First-principles data

| crystal | space group | case | method | remark | result |
|---|---|---|---|---|---|
| monoclinic ZrO2 | P21/c | lanthanum–hafnium complex (La_Zr–Hf_Zr), charge 0, spin 1/2, about C1 symmetry, nucleus: O with 1 O at 2.11 Å, 3 Zr at 2.21 to 2.25 Å and 1 Hf at 2.50 Å, 2.11 Å from the atom with the most spin | HSE | a lower, rearranged state exists | ¹⁷O Fermi contact term -74.4 MHz; axial component of the ¹⁷O hyperfine tensor, (A∥ − A_iso)/2 -76.2 MHz; ¹⁷O quadrupole coupling constant -7.48 MHz; quadrupole asymmetry parameter 0.04; local spin population from Voronoi analysis 0.471 electrons; s-projected spin magnetization within the atom's PAW sphere 0.012 electrons |
| HfO2 | Pca21 | Ti on Hf's site next to Zr on Hf's site, charge +1, spin 1/2, about C1 symmetry, nucleus: O with 2 Hf at 2.14 to 2.26 Å, 1 Ti at 2.15 Å and 1 O at 2.30 Å, with the most spin | r²SCAN on HSE06 geometries | a lower, rearranged state exists; the electron may be partly the host's own; in a test radical the isotropic part was over 25% off the all-electron value | ¹⁷O Fermi contact term -84.7 MHz; axial component of the ¹⁷O hyperfine tensor, (A∥ − A_iso)/2 -88.6 MHz |
| α-Al2O3 | - | zinc–zinc complex (Zn_Al–Zn_Al), charge -1, spin 1/2, about C1 symmetry, nucleus: O with 3 Al at 1.82 to 1.95 Å and 1 Zn at 2.15 Å, 2.78 Å from the atom with the most spin | PBEsol on HSE06 geometries | HSE06, which gave the structure, may spread the hole too far | ¹⁷O Fermi contact term -7.14 MHz; axial component of the ¹⁷O hyperfine tensor, (A∥ − A_iso)/2 -12.4 MHz; local spin population from Voronoi analysis 0.076 electrons |